First-principles data

Within r2SCAN, Ir₃YSi₇ (No. 167) is found to have a 4d orbital population per Y atom (occupied states) of 2.1, an Y 4d-band center vs. EF (occupied states) of -4.45 eV, a 5d orbital population per Ir atom (occupied states) of 8.0, an Ir 5d-band center vs. EF (occupied states) of -4.72 eV, a 3p orbital population per Si atom (occupied states) of 2.7 and a Si 3p-band center vs. EF (occupied states) of -5.49 eV.